Computed values

AlSb2Se2Br5 in P-1
functional: r2SCAN+D4
theoretical band gap: 2.30 eV

Li3IrO4 in P-1
functional: r²SCAN
remark: the magnetic order is undecided
total magnetic moment per atom: 0.00 Bohr magnetons per atom

CsPd3TlPb4 in No. 156
functional: r²SCAN
ρ: 9.06 g/cm3
E_hull (compound itself excluded from the hull): 52 meV atom⁻¹
E_coh per atom: 3.17 eV per atom
density of states at the Fermi energy: 0.52 per eV per atom

KGdCuO3 in No. 12
functional: r²SCAN
remark: the magnetic order is undecided
site magnetic moment (max.): 6.86 Bohr magnetons
volume magnetization μ0M: 0.00 T
energy gain of the FM state over the most stable alternative spin configuration: -85 meV per magnetic atom

Li2BaF4 in P6322
functional: r²SCAN
ΔHf: -3.52 eV per atom

PmRh6BBi in No. 216
functional: r²SCAN
remark: 4f moments left out
total magnetic moment per atom: 0.00 Bohr magnetons per atom

NaBaPtH5 in No. 47
functional: HSE06
theoretical min. direct gap: 1.58 eV
ρ: 5.09 g/cm3

MnTiO2F4 in No. 1
functional: r2SCAN+U
theoretical min. direct gap: 1.79 eV

monoclinic MnSb2S4 in C2/m
functional: r²SCAN
theoretical min. direct gap: 1.44 eV

ZrIrBi in No. 216
functional: r2SCAN+rVV10
atomic volume: 22.1 A^3/atom

SrPdSn in No. 62
functional: r²SCAN
ρ: 6.98 g/cm3
E_coh per atom: 3.84 eV per atom
density of states at the Fermi energy: 0.38 per eV per atom

AgPbAuTeSe in Cmc21
functional: r2SCAN+rVV10
ρ: 8.92 g/cm3
E_hull (compound itself excluded from the hull): 122 meV atom⁻¹
E_coh per atom: 3.25 eV per atom
density of states at the Fermi energy: 0.02 per eV per atom